| Crystal | Symmetry | Case | Theory | Remark | Result |
|---|---|---|---|---|---|
| MgZn₇Se₈ | F-43m, No. 216 | Sn_Se defect, ordered alloy, 16e site, 4 Zn neighbours at a mean 2.47 Å, most favourable growth conditions, Δμ_Sn = 0 eV and Δμ_Se = -1.7 eV relative to the elements | r2SCAN with HSE06 band edges + a polaron self-interaction correction | not checked against measurements | E_form at the VBM (q = -1) 4.04 eV |
| GaAl₇N₈ | Cm, No. 8 | Ce_Ga defect, ordered alloy, at the chemical-potential limit that minimizes the defect formation energy, μ_Ce = -2.2 eV and μ_Ga = -0.1 eV referenced to the elements | r2SCAN with HSE06 band edges | not checked against measurements | E_form at the VBM (q = +1) 0.43 eV; E_form at the VBM (q = 0) 3.35 eV; E_form at the VBM (q = -1) 8.66 eV; E_form at the VBM (q = -2) 14.69 eV; formation energy (EF = Eg/2) 3.05 eV |
| Zn₄SeS₃ | P-43m, No. 215 | Ir_Zn defect, ordered alloy, at the chemical-potential limit that minimizes the defect formation energy, μ_Ir = 0 eV and μ_Zn = -1.08 eV referenced to the elements | r2SCAN with HSE06 band edges | not checked against measurements | E_form at the VBM (q = +2) 1.08 eV; E_form at the VBM (q = +1) 1.53 eV; E_form at the VBM (q = 0) 2.54 eV; E_form at the VBM (q = -1) 4.87 eV; E_form at the VBM (q = -2) 7.72 eV; E_form at the VBM (q = -3) 11.24 eV |
| AlSb (aluminum antimonide) | - | I_Sb defect, under the most favourable growth conditions for the dopant, Δμ_I = -1.06 eV and Δμ_Sb = -0.48 eV relative to the elemental phases | r2SCAN+rVV10 with HSE06 band edges | not checked against measurements | E_form at the VBM (q = +2) 0.51 eV; E_form at the VBM (q = +1) 1.74 eV; E_form at the VBM (q = 0) 2.93 eV; E_form at the VBM (q = -1) 4.76 eV; E_form at the VBM (q = -2) 6.56 eV; E_form at the VBM (q = -3) 8.88 eV |
| hexagonal La2O3 | P-3m1 | Cu on La's site, in the growth that favours it most, with chemical potentials relative to the elements of -0.62 eV for Cu and -7.53 eV for La | r2SCAN with HSE06 band edges | not checked against measurements | E_form at the VBM (q = +3) -1.28 eV; E_form at the VBM (q = +2) -0.49 eV; E_form at the VBM (q = +1) 1.05 eV; E_form at the VBM (q = 0) 1.74 eV; E_form at the VBM (q = -1) 3.62 eV; E_form at the VBM (q = -2) 6.07 eV |
| ferroelectric orthorhombic zirconia | - | Clᵢ defect, each chemical potential set to the energy per atom of the pure element | HSE06 hybrid DFT | a lower state may be missing; not checked against measurements | E_form at the VBM (q = -3) 16.73 eV; E_form at the VBM (q = -4) 22.07 eV |
| MgZn₃Se₄ | P-43m, No. 215 | Ir_Mg defect, ordered alloy, at the chemical-potential limit that minimizes the defect formation energy, μ_Ir = 0 eV and μ_Mg = -2.32 eV referenced to the elements | r2SCAN with HSE06 band edges | not checked against measurements | E_form at the VBM (q = +2) 0.96 eV; E_form at the VBM (q = +1) 1.41 eV; E_form at the VBM (q = 0) 2.38 eV; E_form at the VBM (q = -1) 4.70 eV; E_form at the VBM (q = -2) 7.48 eV; formation energy (EF = Eg/2) 2.38 eV |
| Ga3AlP4 | P-43m | interstitial H, an ordered alloy, in the growth that favours it most, with chemical potentials relative to the elements of -0.71 eV for H | r2SCAN with HSE06 band edges | a lower state may be missing; not checked against measurements | E_form at the VBM (q = +1) 1.05 eV; E_form at the VBM (q = 0) 2.85 eV; E_form at the VBM (q = -1) 3.63 eV; formation energy (EF = Eg/2) 2.19 eV |
| HfZrO₄ (HZO) | Cmmm, No. 65 | Rh_Hf defect, under the most favourable growth conditions for the dopant, Δμ_Rh = -0.32 eV and Δμ_Hf = -8.85 eV relative to the elemental phases | r2SCAN with HSE06 band edges | the host itself is unstable; the chemical potentials are unsure; not checked against measurements | E_form at the VBM (q = -4) 16.14 eV; formation energy (EF = Eg/2) 0.32 eV |
| InAl₃P₄ | P-43m, No. 215 | Er_Al defect, ordered alloy, at the chemical-potential limit that minimizes the defect formation energy, μ_Er = -2.9 eV and μ_Al = -0.74 eV referenced to the elements | r2SCAN with HSE06 band edges | the defect may not keep this charge in a larger cell; the guest's 4f shell is frozen; not checked against measurements | E_form at the VBM (q = +1) 2.28 eV; E_form at the VBM (q = -1) 4.63 eV |
| Al8SbAs7 | F-43m | Pd on Al's site, an ordered alloy, on the 16e site with 3 As + 1 Sb neighbours at a mean 2.49 Å, in the growth that favours it most, with chemical potentials relative to the elements of -1.31 eV for Pd and -0.54 eV for Al | r2SCAN with HSE06 band edges | not checked against measurements | E_form at the VBM (q = +1) 2.53 eV; E_form at the VBM (q = -2) 5.57 eV; E_form at the VBM (q = -3) 7.66 eV |
| BiSbTe₃ | P2/m, No. 10 | Mo_Sb defect, ordered alloy, at the chemical-potential limit that minimizes the defect formation energy, μ_Mo = -0.48 eV and μ_Sb = 0 eV referenced to the elements | r2SCAN+rVV10 with HSE06 band edges | an unsure finite-size correction; not checked against measurements | E_form at the VBM (q = +3) 1.50 eV; E_form at the VBM (q = 0) 0.98 eV; formation energy (EF = Eg/2) 0.98 eV |
| GaAl₃P₄ | P-43m, No. 215 | Re_Ga defect, ordered alloy, at the chemical-potential limit that minimizes the defect formation energy, μ_Re = -0.13 eV and μ_Ga = -0.39 eV referenced to the elements | r2SCAN with HSE06 band edges | not checked against measurements | E_form at the VBM (q = +3) 2.17 eV; E_form at the VBM (q = +2) 1.49 eV; E_form at the VBM (q = +1) 1.89 eV; E_form at the VBM (q = 0) 2.83 eV; E_form at the VBM (q = -1) 4.99 eV; E_form at the VBM (q = -2) 7.77 eV |
| ScAl₇N₈ | Cm, No. 8 | Re_Al defect, ordered alloy, 2a site coordinated by 4 N at an average distance of 1.91 Å, under the growth conditions most favorable for this defect, Δμ_Re = 0 eV and Δμ_Al = -2.23 eV relative to the elemental phases | r2SCAN with HSE06 band edges | the host itself is unstable; the chemical potentials are unsure; an unsure finite-size correction; not checked against measurements | E_form at the VBM (q = +4) -2.82 eV; E_form at the VBM (q = +3) -2.53 eV; E_form at the VBM (q = -3) 18.11 eV; E_form at the VBM (q = -4) 23.90 eV |
| 2H-WS2 | P63/mmc | interstitial F, with the pure elements as reservoirs | HSE06 hybrid DFT | a lower state may be missing; not checked against measurements | E_form at the VBM (q = -1) 0.12 eV |
| PbZrO3 | Pbam | Sn on Pb's site, on the 4g site with 4 O neighbours at a mean 2.50 Å, in the growth that favours it most, with chemical potentials relative to the elements of -0.8 eV for Sn and 0 eV for Pb | r2SCAN with HSE06 band edges | not checked against measurements | E_form at the VBM (q = -4) 15.62 eV |
| zinc-blende InSb | F-43m | Re on In's site, in the growth that favours it most, with chemical potentials relative to the elements of 0 eV for Re and -0.41 eV for In | r2SCAN+rVV10 with HSE06 band edges | an unsure finite-size correction; the defect may not keep this charge in a larger cell; not checked against measurements | E_form at the VBM (q = +2) 3.12 eV |
| Al₇BN₈ | Cm, No. 8 | Ruᵢ defect, ordered alloy, elemental reference states for all atomic chemical potentials | HSE06 hybrid DFT | a lower state may be missing; a hybrid suits this metal reservoir poorly; not checked against measurements | E_form at the VBM (q = -2) 12.22 eV |
| HfSiO4 | I41/amd | Sr on Hf's site, in the growth that favours it most, with chemical potentials relative to the elements of -6.17 eV for Sr and -9.45 eV for Hf | r2SCAN with HSE06 band edges | not checked against measurements | E_form at the VBM (q = 0) 6.74 eV; E_form at the VBM (q = -2) 8.19 eV; formation energy (EF = Eg/2) 0.94 eV |
| monoclinic arsenic triselenide | - | Wᵢ defect, growth conditions chosen to minimise the dopant's formation energy, W chemical potential -1.38 eV referenced to the element | r2SCAN+rVV10 with HSE06 band edges | a lower state may be missing; not checked against measurements | E_form at the VBM (q = -3) 8.59 eV; E_form at the VBM (q = -4) 10.76 eV |
| luzonite-type Ga₃AlAs₄ | - | W_Ga defect, ordered alloy, at the chemical-potential limit that minimizes the defect formation energy, μ_W = 0 eV and μ_Ga = -0.75 eV referenced to the elements | r2SCAN with HSE06 band edges | not converged with the cell's size; not checked against measurements | E_form at the VBM (q = +2) 2.17 eV |
| orthorhombic strontium bismuth tantalate | Cmc2₁, No. 36 | Crᵢ defect, each chemical potential set to the energy per atom of the pure element | HSE06 hybrid DFT | a lower state may be missing; a hybrid suits this metal reservoir poorly; not checked against measurements | E_form at the VBM (q = +1) -2.30 eV |
| ZrSiO₄ (zirconium silicate) | I4₁/amd, No. 141 | Asᵢ defect, growth conditions chosen to minimise the dopant's formation energy, As chemical potential 0 eV referenced to the element | r2SCAN with HSE06 band edges | a lower state may be missing; not checked against measurements | E_form at the VBM (q = +2) 1.07 eV; E_form at the VBM (q = +1) 4.36 eV; E_form at the VBM (q = 0) 8.37 eV; E_form at the VBM (q = -1) 12.30 eV; E_form at the VBM (q = -2) 17.59 eV; E_form at the VBM (q = -3) 22.36 eV |
| WO₃ (tungsten trioxide) | P2₁/c, No. 14 | Niᵢ defect, each chemical potential set to the energy per atom of the pure element | HSE06 hybrid DFT | a lower state may be missing; not converged with the cell's size; a hybrid suits this metal reservoir poorly; not checked against measurements | E_form at the VBM (q = 0) -0.52 eV |
| 2H-molybdenum ditelluride | - | Ni_Mo defect, under the most favourable growth conditions for the dopant, Δμ_Ni = -0.14 eV and Δμ_Mo = -0.33 eV relative to the elemental phases | r2SCAN+rVV10 with HSE06 band edges | not converged with the cell's size; not checked against measurements | E_form at the VBM (q = +2) 1.27 eV |
| rutile germanium dioxide | - | Ni_Ge defect, under the most favourable growth conditions for the dopant, Δμ_Ni = -1.5 eV and Δμ_Ge = -3.25 eV relative to the elemental phases | r2SCAN with HSE06 band edges | not checked against measurements | E_form at the VBM (q = 0) 1.47 eV; E_form at the VBM (q = -1) 3.37 eV; E_form at the VBM (q = -2) 6.16 eV; formation energy (EF = Eg/2) 1.47 eV |
| tausonite (strontium titanate) | - | Sc_Ti defect, under the most favourable growth conditions for the dopant, Δμ_Sc = -8.02 eV and Δμ_Ti = -8.87 eV relative to the elemental phases | r2SCAN with HSE06 band edges | not checked against measurements | E_form at the VBM (q = +1) 0.93 eV; E_form at the VBM (q = -1) 1.57 eV; formation energy (EF = Eg/2) -0.09 eV |
| YAG (YAG) | - | As_Y defect, each chemical potential set to the energy per atom of the pure element | HSE06 hybrid DFT | a hybrid suits this metal reservoir poorly; not checked against measurements | E_form at the VBM (q = -2) 18.36 eV |
| monoclinic arsenic telluride | - | Gd_As defect, 4i site, CN = 3 (Te), d_avg = 2.67 Å, optimal growth limit for incorporation, with μ_Gd − μ_Gd(elemental) = -4.43 eV and μ_As − μ_As(elemental) = 0 eV | r2SCAN+rVV10 with HSE06 band edges | a lower state may be missing; the guest's 4f shell is frozen; not checked against measurements | E_form at the VBM (q = 0) 0.80 eV; formation energy (EF = Eg/2) 0.80 eV |
| rhombohedral barium titanate | - | Taᵢ defect, growth conditions chosen to minimise the dopant's formation energy, Ta chemical potential 0 eV referenced to the element | r2SCAN with HSE06 band edges | a lower state may be missing; the guest may have taken a host atom's site; not checked against measurements | E_form at the VBM (q = +4) -8.53 eV; formation energy (EF = Eg/2) -0.61 eV |
| Al₄Sb₃As | P-43m, No. 215 | Ni_Al defect, ordered alloy, at the chemical-potential limit that minimizes the defect formation energy, μ_Ni = -0.86 eV and μ_Al = -0.48 eV referenced to the elements | r2SCAN+rVV10 with HSE06 band edges | not checked against measurements | E_form at the VBM (q = 0) 2.47 eV; E_form at the VBM (q = -1) 2.83 eV; E_form at the VBM (q = -2) 4.31 eV; E_form at the VBM (q = -3) 6.42 eV; formation energy (EF = Eg/2) 2.12 eV |
| Al₂SbAs | P-4m2, No. 115 | Ag_Al defect, ordered alloy, at the chemical-potential limit that minimizes the defect formation energy, μ_Ag = 0 eV and μ_Al = -0.48 eV referenced to the elements | r2SCAN+rVV10 with HSE06 band edges | not checked against measurements | E_form at the VBM (q = -1) 2.36 eV; E_form at the VBM (q = -2) 3.45 eV; formation energy (EF = Eg/2) 1.70 eV |